When Gd-substituted polar orthorhombic Hf0.5Zr0.5O2 with Gd on 12.5% of cation sites and 3.12% of the O sites vacant to compensate it ((001)-oriented film at +2% epitaxial strain, biaxial, one Hf14Zr14Gd4O62 special quasirandom structure, uniform switching in which polar layers become spacers and vice versa) is calculated with HSE06 on r²SCAN+rVV10 geometries (remark: not checked against measurements), the switching barrier is 30.9 meV per formula unit. When gaseous OsO2F2 (name: difluorodioxoosmium) is calculated with binary-encounter-Bethe (BEB) theory on G0W0 levels//ωB97X-D3(BJ) (remark: not checked against measurements), the peak total electron-impact ionization cross section is 9.74 Å² and the electron energy at the peak of the ionization cross section is 104 eV. When the elementary step Al(C2H5)3* → Al(C2H5)2* + C2H5* on NiAl(110) (Al/Ni termination) precovered with 0.6 N,N'-diisopropylacetamidinate per nm² (1.64 nm² cell, iPr-amd: N,N'-diisopropylacetamidinate) is calculated with RPBE//rev-vdW-DF2, the energy of the transition state relative to the gas-phase reactant is 0.57 eV. When a wurtzite AlN(0001) thin-film capacitor with its top and bottom Al(111) electrodes shorted together (8 cation planes thick, fcc Al strained to fit the film, abrupt single-domain model, polarized from bottom to top, with one N vacancy in the layer of cation plane 6 from the bottom, one per 58 Å², neutral cell, planes counted from the interface that the polarization points away from) is calculated with r²SCAN+rVV10 (remark: not checked against measurements; an electrode reconstructed), the out-of-plane polar cation-anion offset in cation plane 1 is 0.55 Å, the out-of-plane polar cation-anion offset in cation plane 2 is 0.56 Å, the out-of-plane polar cation-anion offset in cation plane 3 is 0.56 Å, the out-of-plane polar cation-anion offset in cation plane 4 is 0.56 Å, the out-of-plane polar cation-anion offset in cation plane 5 is 0.57 Å and the out-of-plane polar cation-anion offset in cation plane 6 is 0.62 Å. When the reaction O-H* + O-Zr(NMe2)3* → (O)2Zr(NMe2)2* + HNMe2 (later ligand exchange; following O-H* + Zr(NMe2)4 → O-Zr(NMe2)3* + HNMe2; the grafted Zr is bonded to two O and one OH of the surface) on amorphous Ta2O5 with an areal OH density of 4.7 groups/nm² (lateral cell area of 1.27 nm²) is calculated with HSE06-D3(BJ)//r²SCAN+rVV10 (remark: not checked against measurements; one patch of a glass that a learned potential made; the proton has already passed before the step; the starting fragment isn't quite the equation's), the reaction energy (to the separated products) is 1.03 eV, the reaction energy (to the adsorbed products, before desorption) is 0.31 eV and the desorption energy of the gaseous product is 0.72 eV. When OH on Si-terminated IrSi(011) (cell axes b < a < c) pre-covered with 15.3 Si/nm² (lateral cell area: 1.57 nm²) is calculated with optB88-vdW//rev-vdW-DF2 (remark: the same calculation in rev-vdW-DF2 missed its lab check on clean surfaces; the layer is metastable), the formation energy (against H2O(g) and H2(g)) is -1.47 eV and the change in adsorption energy from the clean surface (positive if weaker) is -0.17 eV. When the complex formed by sulfur substituting for nitrogen and the aluminum vacancy (SN–VAl) in AlN (aluminium nitride) (charge 0, spin 1, about Cs symmetry, nucleus: N with 4 Al at 1.89 to 1.90 Å, 2.9 Å from the atom with the most spin, mean of 2 alike, the lower in isotropic coupling's size of 2 such) is calculated with PBEsol on HSE06 geometries, the isotropic ¹⁴N hyperfine coupling a is 1.26 MHz, the axial ¹⁴N hyperfine coupling b (A∥ = a + 2b) is 1.08 MHz, the quadrupole coupling eQVzz/h of ¹⁴N is -0.06 MHz and the net spin on the atom (in its Voronoi cell) is 0.039 electrons. When a Cl atom (bonded to Zr of the surface; accepting an H bond from O) of reacted HfCp2Cl2 (split into C10H10ClHf (on O) and Cl (on Zr)) on hydroxyl-covered monoclinic ZrO2(-111) with a bridging OH density of 4.5 × 10¹⁴ cm⁻² (areal coverage of 0.75 per square nanometer) is calculated with PBEsol ΔSCF on r²SCAN+rVV10 geometries (remark: its lab check passed, but had no case like this; other products may be lower), the core-level Cl 2p3/2 binding energy (from the vacuum level of the adsorbate-free surface, calibrated to one measured line) is 202.64 eV. When one excess Pt atom in cubic NbC (columbium carbide) (Fm-3m, #225) (occupying a C site after displacing its C atom) is calculated with r2SCAN, the Bader charge of Pt is -1.10 e, the magnetic moment of Pt is 0 μB, the relaxation volume is 21.9 Å³, the shortest Pt-C distance is 2.12 Å and the shortest Pt-Nb distance is 2.48 Å. We ran DD-r²SCAN on the oxygen vacancy (VO) in α-beryllium monoxide (total magnetization (μB): 0 for q = 0, 1 for q = -1) (remark: one charge is never the lowest (negative U); such values missed their lab check) and found that its relaxation energy (charge 0, from the geometry of charge -1) is 1.75 eV, its Huang Rhys factor (charge 0, from the geometry of charge -1) is 20, its effective phonon energy (charge 0, along the 0/-1 configuration coordinate) is 80 meV, its relaxation energy (charge -1, from the geometry of charge 0) is 1.55 eV, its Huang Rhys factor (charge -1, from the geometry of charge 0) is 18 and its effective phonon energy (charge -1, along the 0/-1 configuration coordinate) is 77 meV. When an In atom (bonded to 6 O; to 5 O without the defect; 2.92 Å from the defect) at interstitial H (charge -1; as a hydroxyl; nearest metals In at 2.6 Å, In at 2.6 Å, In at 2.7 Å, Zn at 2.9 Å and In at 2.9 Å) in non-crystalline In-Zn oxide of metal composition In:Zn = 5:1 is calculated with r2SCAN (remark: such values missed their lab check, which had only other elements; a learned potential made the glass; it may ionize in a larger cell; metals trap two of the electrons, and in HSE06 such forms are almost never as stable as charge +1; includes a lasting rearrangement of the glass), the quadrupole coupling C_Q of ¹¹⁵In is -298 MHz and the field-gradient asymmetry η is 0.50. We ran HSE06 on r²SCAN geometries on an In atom (bonded to 6 O at 2.13 to 2.42 Å) in amorphous In-Ga-Zn-O (In:Ga:Zn = 1:1:2) (pristine structure from quench run 7) (remark: such values missed their lab check, which had only other elements; a learned potential made the glass) and found that its quadrupole coupling C_Q of ¹¹⁵In is 155 MHz. When an Al2Se3 monolayer (α-In2Se3 prototype) (homogeneous polarization reversal with the lattice held fixed) is calculated with LDA (remark: not checked against measurements), the switching barrier is 66.63 meV per 5-atom cell. We ran harmonic transition-state theory on rev-vdW-DF2 on CH3OH(ads) → CH2OH(ads) + H(ads) on Me-amd-precovered (2.4 nm⁻²) Ru(10-15) (1.69 nm² cell, Me-amd: N,N'-dimethylacetamidinate) (remark: this method missed its lab check on clean surfaces' barriers; any barrier to entering the layer is left out) and found that its log10 of the reaction probability per collision from the gas (300 °C, if the layer doesn't block it) is -2.7. We ran harmonic transition-state theory on rev-vdW-DF2 on the reaction Mo((CH3)3CN)2(N(CH3)2)2* → Mo((CH3)3CN)2(CH3NCH2)(N(CH3)2)* + H* on Si-terminated tetragonal MoSi2(112) precovered with 1.8 (CH3)3CN per nm² (lateral cell area: 1.65 nm²) (remark: this method missed its lab check on clean surfaces' barriers; the barrier may be far too high, as the path may not begin at the reactant's lowest pose; the surface itself rearranges; only an estimate, as no saddle converged; may be too fast, as any rise to the separated fragments isn't counted) and found that its log10 of the reaction probability per collision from the gas (300 °C, if the layer doesn't block it) is -6.3. We ran HSE06+D3(BJ)//r²SCAN+rVV10 on 6-atom Re cluster on a free-standing MoS2 monolayer with 1/16 of the top-layer S atoms removed (lowest-lying isomer found, unreacted with the support) (remark: the same calculation in r2SCAN+rVV10 missed its lab check; each separated part has a vacancy of its own) and found that its binding energy per atom against isolated adatoms (positive if bound) is 0.00 eV. We ran r²SCAN ΔSCF on the complex formed by carbon substituting for oxygen and lanthanum substituting for hafnium (CO–LaHf) in m-hafnium(IV) oxide (charge +3, on the O site with 3 Hf at 2.04 to 2.14 Å, atom: Hf with 6 O at 2.07 to 2.22 Å and 1 C at 2.38 Å, 2.2 Å from the defect) (remark: such values missed their lab check, which had only other elements; the frozen core may make Hf's shifts 10 to 20% too large) and found that its core-level Hf 4f binding-energy shift (relative to the perfect crystal) is 0.53 eV, its initial-state part of the Hf 4f shift (relative to the perfect crystal) is 0.58 eV and its final-state (screening) part of the Hf 4f shift (relative to the perfect crystal) is -0.05 eV. When the reaction Si-O + H2 → Si-H + H-O of one molecule with one Si-O bond in Si4O5N2 in non-crystalline form (pre-reactive complex, one typical scissile bond (1.65 Å), attack at Si bearing 2 O and 2 N, leaving-group O attached to 2 Si, angle at O of 139°) is calculated with r²SCAN+rVV10 (remark: a learned potential made the glass), the Bader charge of the attacked Si is 3.18 e, the Bader charge of the leaving O is -1.64 e, the Bader charge of the molecule's attacking H is -0.02 e and the Bader charge of the transferred H is 0.02 e. When MoBr4 on Si-terminated Mo3Si(110) with 14.8 H atoms per nm² preadsorbed (lateral cell area: 1.35 nm²) is calculated with rev-vdW-DF2 (remark: the layer rearranges into a higher form than its reference, and a lower one may exist; an adsorbed state may be short-lived), the net Bader charge on the adsorbate is -1.04 e, the work function change on adsorption is -0.29 eV and the highest harmonic wavenumber of the adsorbate is 231 cm-1. When diffusion of the pair of substitutional Mg and a vacancy on Cu sites along the (211) twin boundary in θ-CuAl2 is calculated with PBEsol (remark: not checked against measurements; the defect's lowest form includes an antisite, and might come apart; a path might leave an antisite behind; a lower path may exist), the migration barrier (along [01-1]) is 1.85 eV, the migration barrier (in the plane, perpendicular to [01-1]) is 1.85 eV, the migration barrier in the easiest direction minus the bulk's is 0.85 eV and the migration barrier in the easiest direction minus the bulk's, plus the segregation energy is -0.07 eV. We ran HSE06 ΔSCF on r²SCAN geometries on the complex formed by antimony substituting for germanium and the germanium vacancy (SbGe–VGe) in argutite (germanium(IV) oxide) (charge -3, atom: O with 2 Ge at 1.75 to 1.76 Å, 2.0 Å from the defect) (remark: such values missed their lab check) and found that its core-level O 1s binding-energy shift (relative to the perfect crystal) is -2.69 eV. When the reaction Ir(cyclo[CCH2CH2CHCHCH2CH2CH])(MeCp)* → Ir(MeCp)* + cyclo[CCH2CH2CHCHCH2CH2CH]* on Ir(211) is calculated with harmonic transition-state theory on RPBE//rev-vdW-DF2 (remark: an adsorbate's ring lies on the surface, and has nearly left its metal), the log10 of the forward rate constant in s⁻¹ (200 °C) is 12.4, the log10 of the forward rate constant in s⁻¹ (300 °C) is 12.5 and the log10 of the forward rate constant in s⁻¹ (400 °C) is 12.5. We ran ωB97M-V/SMD//B3LYP-D4 on the aqueous cleavage of the Si-O bond of Si(OH)F2-OSiH3 (a cluster model of SiO2) by H3PO4 (1 further explicit water, etchant at 1 mol/L, associative path) (remark: this method missed its lab check; the change with temperature is unreliable) and found that its Gibbs energy barrier at 80 °C (largest rise from the reactants or any minimum reached first) is 63.1 kJ/mol, its log10 of the Eyring rate per bond in s⁻¹ (80 °C, 1 mol/L of etchant) is 3.5, its Gibbs energy barrier at 160 °C (largest rise from the reactants or any minimum reached first) is 78.2 kJ/mol and its log10 of the Eyring rate per bond in s⁻¹ (160 °C, 1 mol/L of etchant) is 3.5. When a Zn atom (bonded to 4 O; 3.17 Å from the defect) at interstitial H (charge -1; as H on metal; nearest metals Zn at 1.9 Å, In at 1.9 Å, Zn at 1.9 Å, Zn at 3.2 Å and Zn at 3.2 Å) in amorphous In-Zn oxide (In:Zn = 1:2) is calculated with HSE06 on r²SCAN geometries (remark: such values missed their lab check; a learned potential made the glass; usually not the lowest form at this charge; includes a lasting rearrangement of the glass), the quadrupole coupling C_Q of ⁶⁷Zn is 19.6 MHz. When amorphous ZrO2 with one added Mo atom (in charge state +4, EF = (E_VBM + E_CBM)/2, averaged over the most favourable site per cell) is calculated with PBEsol on r²SCAN geometries (remark: not checked against measurements; a learned potential made the glass), the solution energy (against bulk Mo) is -0.24 eV and the solution energy (against a free Mo atom) is -7.36 eV. When iridium substituting for indium (IrIn) in InP (indium monophosphide) (global-minimum configuration found for each charge state) is calculated with DD-r²SCAN, the lowest principal value of the elastic dipole (positive if it expands the crystal) (charge +1, Fermi level at the valence band top) is -8.6 eV, the middle principal value of the elastic dipole (positive if it expands the crystal) (charge +1, Fermi level at the valence band top) is -8.3 eV and the highest principal value of the elastic dipole (positive if it expands the crystal) (charge +1, Fermi level at the valence band top) is -3.0 eV. When Tm-substituted m-phase ZrO2 (P21/c) with a Tm cation fraction of 12.5% and a compensating O-vacancy fraction of 3.12% (unstressed, disorder represented by a single Zr28Tm4O62 quasirandom cell) is calculated with PBEsol (remark: not checked against measurements), the energy relative to the polar Pca21 phase is -34.8 meV per formula unit. When the reaction Si-C + CH3OH → Si-OCH3 + H-C of one molecule with one Si-C bond in non-crystalline SiC hydrogenated to 42 at.% H (cell formula Si40C44H60) (at one 1.86 Å bond picked as typical, with the attacked Si bonded to 1 H and 3 C, and the leaving C to 4 Si at angles of 95°, 104° and 109° to the bond, with the molecule beside it, before it reacts) is calculated with r²SCAN+rVV10 (remark: the glass is a bond-switching model), the Bader charge of the attacked Si is 2.76 e, the Bader charge of the leaving C is -2.68 e, the Bader charge of the molecule's O is -1.18 e and the Bader charge of the transferred H is 0.60 e. We ran DD-PBE0 on HSE06 geometries on the complex formed by a nitrogen-on-oxygen antisite defect and an oxygen-on-nitrogen antisite defect (NO–ON) in sinoite (disilicon dinitride oxide) (charge -1, spin 1/2, about C1 symmetry, nucleus: N with 3 Si at 1.72 to 1.75 Å, 1.75 Å from the atom with the most spin, the lower in isotropic coupling's size of 2 such) (remark: this charge is never the stable one) and found that its isotropic ¹⁴N hyperfine coupling a is 24.5 MHz, its axial ¹⁴N hyperfine coupling b (A∥ = a + 2b) is 2.83 MHz, its quadrupole coupling eQVzz/h of ¹⁴N is -2.17 MHz and its net spin on the atom (in its Voronoi cell) is 0.059 electrons. When the reaction P=O + HCl → P(Cl)-OH of one molecule with one P=O bond in amorphous phosphosilicate with a 1:8 phosphorus-to-silicon atom ratio (represented by Si32P4O74) (at one representative 1.45 Å bond, attacked P with P–O bond lengths of 1.45, 1.57, 1.58 and 1.58 Å, double-bonded O bound to 1 P) is calculated with r²SCAN+rVV10 (remark: this method missed its lab check on reaction energies; the glass is a bond-switching model), the free energy of reaction (each gas at 1 bar, 25 °C) is 1.41 eV, the free energy of reaction (each gas at 1 bar, 400 °C) is 2.01 eV and the free energy of reaction (each gas at 1 bar, 900 °C) is 2.80 eV. We ran RPBE on rescaled r²SCAN geometries on brittle cleavage parallel to the (001) crystallographic plane of orthorhombic TiSi2 (titanium disilicide) (Cmcm, #63) (C49 structure, axes a < c < b, cleaved across a 1.78 Å interplanar gap, both faces Ti+Si terminated) (remark: not checked against measurements) and found that its relaxed work of separation (both faces together, in the 1×1 cell) is 2.79 J/m², its rigid work of separation (both faces together, unrelaxed) is 3.04 J/m² and its peak traction (in rigid separation, estimated at r2SCAN's peak opening) is 31.1 GPa. We ran r2SCAN on platinum diffusion by exchange with a vacancy in hexagonal VN (vanadium(III) nitride) (P-6m2, #187) (on the N sublattice, in a pair with one N vacancy) (remark: this method missed its lab check; may not be converged with the cell's size; an upper bound) and found that its activation energy of diffusion at a fixed vacancy concentration is 2.56 eV.